We ran DFT (PBEsol) on Si substituting for Al (site 3 of 5) in Sr2MgAl7 (space group P-4m2) (1 in 28) and found that its substitution energy is 0.18 eV.
When neutral Sb on the As site (Sb_{As}) (site 2 of 3) in Ga6As5Sb (space group Pmm2) (24-atom supercell, elemental reference states) is calculated with AM05 (remark: doubtful: it includes the strain energy of another functional's geometry), the defect formation energy is 0.59 eV.
We ran DFT (r2SCAN) on the (110) Ra2YMoO6 surface (space group Fm-3m) (11.9 Å thin film) and found that its calculated band gap is 0.00 eV.
When MnAsS4 (space group C2/m) is calculated with DFT (r2SCAN), the density of states within about 0.2 eV of the Fermi level is 0.162 states/eV per atom, the spin polarisation near the Fermi level is -9.80 % and the largest spin moment on one atom is 2.797 μB.
When La on the Ba site (La_{Ba}) (12-fold site) in Ba4Sc3O10 (space group I4/mmm) (1 of 8 replaced) is calculated with DFT (PBEsol), the density of states within about 0.4 eV of the Fermi level is 0.889 states/eV per atom.
We ran GW (G₀W₀@r2SCAN) on ordered YSc1.5Al0.5N3 (space group Pm) and found that its calculated widest gap near the Fermi level is 0.939 eV and its calculated gap between filled and empty levels is 0.939 eV.
We ran r2SCAN+rVV10 on the (100) surface of YNi4Sb2 (space group P42/mnm) (3.7 Å film) and found that its work function is 4.49 eV.
We ran DFT (PBEsol) on Ga substituting for Mn in Y2MnSe4 (space group I41/amd) (1 in 4) and found that its substitution energy is -0.16 eV.
We ran vdW-DF-cx on the (11-20) RbFeO6I surface (space group P312) (7.5 Å thin film) and found that its net moment is 0.37 μB per atom.
We ran DFT (PBEsol) on In4N3As (space group Pmm2) and found that its density of states within about 0.4 eV of the Fermi level is 0.091 states/eV per atom.
When a neutral F interstitial defect (F_{i}) in ordered Mo0.5W0.5O3 (space group P4mm) (32-atom simulation cell) is calculated with DFT (PBEsol) (remark: doubtful: the moment doesn't fit the electron count, so bands are partly filled on this k-mesh), the net spin moment of the cell is 0.778 μB and the largest spin moment on one atom is 0.457 μB.
We ran DFT (r2SCAN) on a neutral Cl vacancy (V_{Cl}) in bis(hydrazine)manganese(II) chloride (space group C2/m) (45-atom simulation cell) and found that its net spin moment of the cell is 14 μB and its largest spin moment on one atom is 4.441 μB.